First-principles data

YSc3BN5 [Imm2]
functional: GW (G0W0@HSE06)
median optical excitation energy: 4.063 eV

Al3GaP4S12Se4 [P1]
functional: Hartree-Fock
median optical excitation energy: 14.10 eV

Li6PO5I [F-43m]
functional: r2SCAN
median optical excitation energy: 9.838 eV

Zn2Cd2SeTe3 [Amm2]
functional: HSE06+BSE
median optical excitation energy: 4.119 eV

Fr3NaBrCl3 [Amm2]
functional: r2SCAN
median optical excitation energy: 10.61 eV

BaGeAs2O8 [C2/m], +1.6% biaxial strain in the (001) plane, other dimensions held
functional: PBEsol
median optical excitation energy: 9.290 eV
strain-induced change in total energy: 3.834 meV per atom
average in-plane stress (tensile positive): 3.069 GPa

GaAlSe2 [P-6m2]
functional: HSE06+BSE
median optical excitation energy: 4.990 eV

SO3 [P-421c]
functional: r2SCAN
median optical excitation energy: 11.55 eV

ZrS2 [P63/mmc]
functional: r²SCAN+D3(BJ)
median optical excitation energy: 4.942 eV

Sr8SnPbO12 [R-3], +2% uniaxial strain along [11-20], other dimensions held
functional: PBEsol
median optical excitation energy: 7.772 eV
strain-induced change in total energy: 2.324 meV per atom
uniaxial stress (tension positive): 2.554 GPa

N [C2221], at 1 GPa
functional: HSE06+BSE
median optical excitation energy: 12.28 eV

Ge5S2SeTe2 [I4mm]
functional: LAK
median optical excitation energy: 1.837 eV